Computed values

[LDA] PdGa₅ (space group I4/mcm, #140): N(E) within ~0.4 eV of EF = 0.266 states/eV per atom
[LDA] TiTaAl₆ (space group Cmmm, #65), Ti(Al)⁰ defect (site 3 of 3), 32-atom simulation cell, +1.5% equibiaxial strain parallel to (001), a {110} plane of the underlying tetragonal lattice: N(E) within ~0.4 eV of EF = 0.364 states/eV per atom